DFT results

| Compound | System | Theory | Remark | Result |
|---|---|---|---|---|
| Ge(110), with one H on each top Ge atom | etch step (*Ge)(*GeH)2GeCl + H2O(g) → (*Ge)(*GeH)GeCl(OH) + *GeH2 (H2O breaking the Ge-Ge chain bond), 1.36 nm² cell | rev-vdW-DF2//r2SCAN+rVV10 | not checked against measurements | adsorption energy ΔE$_{ads}$ of the unreacted species (more negative = more strongly bound) -0.23 eV; reaction energy from separated reactants to product 1.25 eV |
| α-cristobalite SiO2(101) with 4.9 single silanols per nm² | reaction Al-O-H* + GaMe3 → Al-O-GaMe2* + CH4 (next cycle's ligand exchange; following O-H* + AlMe3 → O-AlMe2* + CH4 and then O-AlMe2* + H2O → O-AlMe(OH)* + CH4 and then O-AlMe(OH)* + H2O → O-Al(OH)2* + CH4; the grafted Al is bonded to one O and one OH of the surface), 1.63 nm² cell | RPBE//r2SCAN+rVV10 | not checked against measurements; the reference surface relaxed to a lower form; the starting fragment isn't quite the equation's | binding energy of the reactant to the surface (negative if bound) -0.21 eV; reaction energy from separated reactants to separated products -1.58 eV; ΔE (separated reactants → adsorbed products, before desorption) -1.45 eV; E$_{des}$ of the gas-phase product -0.13 eV |
| clean AlN(10$\bar{1}$0) | reaction SiH3(NiPr2) → SiH3* + NiPr2* (dissociative adsorption), lateral cell area of 0.93 nm² | HSE06-D3(BJ)//r2SCAN+rVV10 | not checked against measurements | E$_{ads}$ of the unreacted molecule (negative = bound) -1.91 eV; reaction energy relative to the separated reactants -2.55 eV; best-site reaction energy, separated reactants to product (best of the sites found) -3.50 eV |
| (0001)-oriented beta-Si$_3$N$_4$ with surface concentrations of 6.0 NH$_2$/nm2 and 6.0 NH/nm2 | reaction N-W(NtBu)2(NMe2)* + N2H4 → N-W(NtBu)2(NHNH2)* + HNMe2 (co-reactant's ligand exchange; following N-H* + W(NtBu)2(NMe2)2 → N-W(NtBu)2(NMe2)* + HNMe2; the grafted W is bonded to one NH of the surface), lateral cell size 1.50 nm² | rev-vdW-DF2//r2SCAN+rVV10 | not checked against measurements | binding energy of the reactant to the surface (negative if bound) -0.48 eV; reaction energy from separated reactants to separated products 0.07 eV; ΔE from infinitely separated reactants to infinitely separated products for the best of the sites tested -0.04 eV; ΔE (separated reactants → adsorbed products, before desorption) -0.24 eV; E$_{des}$ of the gas-phase product 0.31 eV |